Q: What does MACE-MPA-0 (machine-learned potential) give for Mn2Fe5Co in Imm2?
A: The frequency of the lowest Γ-point optical mode (negative values denote imaginary frequencies) is 77.09 cm⁻¹.

Task: estimate the DFT-PBEsol result for BaCaPBr in R-3m, #166.
Answer: frequency of the lowest Γ-point optical mode (negative values denote imaginary frequencies) 46.51 cm⁻¹, ⟨ε_∞⟩ 5.252, direction-averaged n(0) 2.292 and optical birefringence (extraordinary minus ordinary) -0.110